Computed values

r²SCAN run on La4In2O(100) slab in I4/mmm, tetragonal, film 7.3 angstroms in thickness finished: average nearest-neighbour interatomic distance = 2.866 Å, distance between the top and bottom atomic planes of the slab = 5.487 Å, shortest interatomic contact = 2.427 Å
r²SCAN run on ordered Sc0.5Al0.5N in P2/m, monoclinic, neutral missing Sc atom (VSc) (site 1 of 2), 24-atom simulation cell (remark: doubtful: the moment doesn't fit the electron count, so bands are partly filled on this k-mesh) finished: total magnetic moment per cell = 2.63 μ_B, largest atomic spin magnetic moment = 0.406 μ_B
r²SCAN run on Ca3MgSO3 in Amm2 finished: volume per atom = 15.0 Å³ per atom
r²SCAN+rVV10 run on CsMg2Cd2As3 in Pmmm, neutral Cd-on-As antisite (8-fold site), 32-atom cell (remark: doubtful) finished: total magnetic moment per cell = 0.473 μ_B, largest atomic spin magnetic moment = 0.043 μ_B
PET-OMat-S (machine-learned potential) run on ordered ScPt5Si0.5Ge0.5 in I4/mmm, tetragonal finished: VRH shear modulus G = 76.53 GPa, Hill Young's modulus E_H = 202.9 GPa, maximum zone-centre phonon frequency ω_max of the modelled cell = 341.7 cm⁻¹, mixing enthalpy with respect to P4/mmm ScPt5Si and P4/mmm ScPt5Ge = 4.122 meV atom⁻¹, Hill-averaged Poisson ratio = 0.326, polycrystalline longitudinal elastic wave velocity v_l = 4.349 km/s
GGA-PBEsol run on SnSi2Ge3 in Pm, monoclinic, neutral missing Sn atom (VSn) (site 1 of 2), vs. pure elements, 24 atoms/cell finished: defect formation enthalpy ΔH_f = 2.08 eV
MS-PBEl run on Pt2Cu3Al4 in P2/m, monoclinic finished: average DOS within approximately ±0.4 eV of the Fermi level = 0.342 states/eV per atom
SevenNet-0 (machine-learned potential) run on Ba2GeP2 in P21/c, monoclinic, Sn substitutional on Ge (SnGe), 1 out of 8 finished: substitutional energy = 0.24 eV
HISS run on Ta6W5Al in C2/m, monoclinic, Re substitutional on W (ReW) (site 3 of 3), 1 out of 10 finished: average DOS within approximately ±0.4 eV of the Fermi level = 0.529 states/eV per atom
r²SCAN run on ScRhSi3(100) slab in Cmmm, orthorhombic, film 7.8 angstroms in thickness finished: calculated band gap E_g = 0.00 eV
SG4 run on BaPdSn3, (100)-cut slab, t ≈ 10 Å, outermost Pd atoms replaced with Au finished: work function Φ = 3.58 eV
HSE run on Hf2MnRh(110) slab in Fm-3m, cubic, film 11.2 angstroms in thickness (remark: doubtful) finished: work function Φ = 4.13 eV
HISS run on HfLi4Hg in C2/m, monoclinic finished: calculated band gap E_g = 0.00 eV
MACE-MPA-0 (machine-learned potential) run on Ti2Co3Ir3 in R-3m, rhombohedral finished: volume per atom = 13.3 Å³ per atom
r²SCAN+rVV10 run on ordered GeSb2S1.5Te2.5 in Cm, monoclinic, In substitutional on Ge (InGe) (site 2 of 2), 1 out of 6 finished: a-axis length = 7.172 Å, b = 4.145 Å, c-axis lattice parameter = 26.76 Å, mean dopant–neighbour distance over the 6 closest atoms = 2.887 Å, volumetric strain based on volume per atom = 1.060 %
PET-MAD-S 1.6 (machine-learned potential) run on Ta3Ru4Ga in C2/m, monoclinic (remark: doubtful) finished: volume per atom = 15.3 Å³ per atom
N12-SX run on KPbF2Br(100) slab in Cmcm, orthorhombic, film 8.9 angstroms in thickness finished: VBM depth below vacuum = 6.85 eV
GGA-PBEsol run on ordered In0.5Al0.5As0.5Sb0.5 in Pmn21, orthorhombic finished: volume per atom = 28.5 Å³ per atom
r²SCAN+SOC run on ScSeS in P-1, triclinic (remark: doubtful: it includes the strain energy of another functional's geometry) finished: ΔE_f = -1.73 eV/atom
GGA-PBEsol run on ordered AlAs0.8Sb0.2 in Imm2, orthorhombic, neutral missing As atom (VAs) (site 1 of 2), vs. pure elements, 30 atoms/cell (remark: doubtful: it includes the strain energy of another functional's geometry) finished: defect formation enthalpy ΔH_f = 3.48 eV
optB88-vdW run on Zr2Sn in I4/mcm, (101) surface, 4.4 Å film finished: average DOS within approximately ±0.2 eV of the Fermi level = 1.305 states/eV per atom
PET-OMat-S (machine-learned potential) run on Sr2CaIn2As4 in C2/m, monoclinic finished: ΔE_f = -0.80 eV/atom
r²SCAN run on CaCu2GaGe in Imm2, orthorhombic finished: volume per atom = 17.4 Å³ per atom
r²SCAN run on TaTe2 in P-6m2, hexagonal, 2D form, 1 layer thick finished: work function Φ = 5.01 eV